First-principles data

We ran r²SCAN on r²SCAN+rVV10 geometries on an F atom (in F5W; bonded to W; F-W 1.89 Å) of the adsorbed product of the step S-H* + WF6 → S-WF5* + HF on Ge(100)-(2×1) with one SH and one H coadsorbed on each dimer in a non-alternating arrangement along the row (adsorbed at a surface density of 0.78 × 10¹⁴ per cm²) (remark: the product may have lower forms) and found that its Q_Bader of F (ground state) is -0.61 e.